DFT results

| formula | space group | case | method | remark | density of states within about 0.4 eV of the Fermi level [states/eV per atom] |
|---|---|---|---|---|---|
| cubic PtMgBa₂O₆ | Fm-3m, cubic | Sn at the Mg position, 1-in-4 replacement | HSE06 | doubtful: the cells may be in different spin or electronic states, so their differences needn't come from the stated change | 0.315 |
| tetragonal In₂ZnPt₉ | P4/mmm, tetragonal | neutral In-on-Pt antisite (site 3 of 4), calculated in a cell of 24 atoms | HSE06 | - | 0.446 |